Calculated properties

MnFe2Co in P4mm, No. 99 was studied in PET-OMat-S (machine-learned potential) (remark: without LO-TO splitting), where its highest zone-center phonon equals 277 cm-1. Within PBE, the (100) surface plane of LaFeSi in P4/nmm, No. 129 (4.0 Å film) (remark: doubtful: it includes the strain energy of another functional's geometry) is found to have a surface energy of 1.42 J/m2. Neutral H_i in BiF5 (bismuth pentafluoride) in I4/m, No. 87 (24-atom cell) was studied in PBE+D3(BJ), where its largest shift of a host atom equals 0.420 Å. The (11-20) surface plane of Cs2BrCl in R-3m, No. 166 (10.0 Å film) was studied in MACE-MPA-0 (machine-learned potential), where its surface energy equals 0.24 J/m2. Within PBEsol, a sheet of Ge4H is found to have an ionization potential of 4.38 eV. Within PBE, tetragonal gadolinium oxybromide is found to have a lattice constant a of 3.900 Å and a lattice constant c of 9.137 Å. Experiment gives GdOBr (P4/nmm) a = 3.895, c = 8.116 Å. The (110) surface plane of L21 MnFe2Si (5.8 Å film) was studied in LDA, where its surface energy equals 2.88 J/m2. Neutral Vac_Li in hexagonal close-packed lithium (48-atom cell) was studied in PBE, where its mean outward shift of the defect site's first shell of neighbours equals -0.030 Å and its largest shift of a host atom equals 0.064 Å. Within MACE-MPA-0 (machine-learned potential), GaAlIn2O6 in Pm, No. 6 is found to have a volume of 12.2 Å³/atom. Within PBE, ZnRh2O4 in Fd-3m is found to have a lattice constant a of 8.617 Å, a density of 6.959 g/cm³, a mean distance to the nearest neighbour of 2.039 Å and a mean distance from Zn to its 4 nearest neighbours of 2.029 Å. Measurements on it find a = 8.52 Å (spinel). The (0001) surface plane of beta-silicon nitride (4.4 Å film) was studied in RPBE (remark: doubtful: it includes the strain energy of another functional's geometry), where its surface energy equals 2.62 J/m2. As measured, Si3N4 (phase not stated) has a mean surface energy of 1.8 J/m² (powder, clean, not oxidised). In_Si in fluorite-type nickel disilicide (1 in 16) was studied in PBE, where its substitution energy equals 1.05 eV. SrMgInAg in I4/mmm, No. 139 was studied in PBEsol, where its volume equals 24.6 Å³/atom. Within PBEsol, Si substituting for In in Cu2InGaO4 in P-3m1 (1 in 4) is found to have a lattice constant a of 3.096 Å, a lattice constant c of 11.47 Å, a mean distance from the doped site to its 6 nearest neighbours of 1.828 Å and a change in volume per atom of -3.229 %. ZnCdC2O6 in R-3, No. 148 was studied in r2SCAN, where its lattice constant a equals 4.789 Å and its lattice constant c equals 15.64 Å. Within LDA (VWN), PbSnO2 in P4mm is found to have a calculated band gap of 0.69 eV.